Calculated properties

[vdW-DF3-opt2] Ba2Pt4NiGe3 (P-4m2), neutral Pt vacancy (site 2 of 3), 30-atom cell, from the pure elements (remark: doubtful: it includes the strain energy of another functional's geometry): formation energy E_f = 1.2 eV
[DFT (LDA)] Cr3C2 (R-3c), (0001) surface, 4.5 Å film: density of states N(E) averaged over approximately E_F ± 0.2 eV = 1.072 states/eV per atom, spin polarization around the Fermi energy = -8.11 %, largest local magnetic moment (spin contribution) = 0.390 μB
[rev-vdW-DF2] HfPt4Se9Te (P3m1), neutral platinum vacancy (V(Pt)) (site 4 of 4), 45-atom supercell: density of states N(E) averaged over approximately E_F ± 0.4 eV = 0.330 states/eV per atom
[DFT-r2SCAN] Cd5S3SeTe (Imm2), (100) surface, 4.3 Å film: theoretical band-gap energy = 1.9 eV
[DFT-PBEsol] La6Sb5Se (C2/m), yttrium at the lanthanum position (Y(La)) (site 1 of 2), site fraction 1/18: density of states N(E) averaged over approximately E_F ± 0.4 eV = 0.259 states/eV per atom
[r2SCAN0] CsRbAuP (Ama2): theoretical largest gap near E_F = 2.438 eV, theoretical energy of the lowest unoccupied state relative to the highest occupied state = 2.438 eV
[DFT (LDA)] ordered NbS0.5Se1.5 (P-6m2), neutral nitrogen in an interstitial position (N(i)), 36-atom supercell: density of states N(E) averaged over approximately E_F ± 0.4 eV = 0.620 states/eV per atom
[DFT-r2SCAN] VPt (P4/mmm), (110) surface, 13.2 Å film: theoretical band-gap energy = 0.0 eV
[HISS] Ga7P6As (R3m): theoretical largest gap near E_F = 2.273 eV, theoretical energy of the lowest unoccupied state relative to the highest occupied state = 2.273 eV
[DFT-r2SCAN] Sr2SnO4 (Cmce), Y substituting for Sr, 1 in 8: a = 5.780 Å, lattice parameter b = 12.54 Å, c-axis length = 5.833 Å, average distance from the dopant site to its 8 nearest neighbors = 2.598 Å, ΔV_atom/V_atom = 1.571 %
[DFT-r2SCAN] HfVGe (Fmmm): density of states N(E) averaged over approximately E_F ± 0.4 eV = 0.511 states/eV per atom
[MS-B86bl] Ag2CuAl (P2/m), neutral carbon in an interstitial position (C(i)), 32-atom supercell: density of states N(E) averaged over approximately E_F ± 0.4 eV = 0.274 states/eV per atom
[DFT (LDA)] ZrTiSnS6 (R3), sheet, 1 monolayer: theoretical band-gap energy = 0.5 eV
[DD-RSH-CAM] Ca2MnSnSe4 (P2/m), neutral Ca vacancy (site 2 of 2), 32-atom cell (remark: doubtful: the moment doesn't fit the electron count, so bands are partly filled on this k-mesh): theoretical largest gap near E_F = 1.904 eV, theoretical energy of the lowest unoccupied state relative to the highest occupied state = 0.000 eV, total spin moment per cell = 19 μB, largest local magnetic moment (spin contribution) = 4.670 μB
[DFT (LDA)] CoPt2Cu (P4/mmm), (110) surface, 5.7 Å film: net magnetization = 0.7 μB/atom
[DFT-HSE06] RhMnSe4 (P-1): theoretical band-gap energy = 0.0 eV
[DFT-HSE06] In2Ga4PAs5 (P3m1), neutral Ga vacancy (site 4 of 4), 36-atom cell (remark: doubtful): theoretical largest gap near E_F = 0.569 eV
[LDA+U] rhombohedral Sb2Te3 (R-3m), Cr substituting for Sb, 1 in 14: total spin moment per cell = 3 μB, largest local magnetic moment (spin contribution) = 3.563 μB
[DFT-r2SCAN] cuprite (cuprous oxide), (311) slab, 5.1-Å-thick slab: γ_surf = 0.8 J/m²
[r2SCAN+rVV10] Mo2VReS8 (Imm2): theoretical band-gap energy = 0.6 eV
[DFT-r2SCAN] indium monoxide (I4/mmm), lead at the indium position (Pb(In)), with 10% lead (remark: doubtful: the moment doesn't fit the electron count, so bands are partly filled on this k-mesh): theoretical largest gap near E_F = 0.662 eV, theoretical energy of the lowest unoccupied state relative to the highest occupied state = 0.000 eV
[DFT-HSE06] La2W3O12 (C2/c), Cu substituting for W (4-fold site), 1 in 6: a = 8.117 Å, lattice parameter b = 11.78 Å, c-axis length = 11.47 Å, average distance from the dopant site to its 4 nearest neighbors = 2.041 Å, ΔV_atom/V_atom = 0.407 %
[DFT-r2SCAN] TaNb2W8 (C2/m): formation energy from the elements = -0.1 eV per atom
[DFT-PBEsol] MoNi4 (I4/m): K_0 = 253 GPa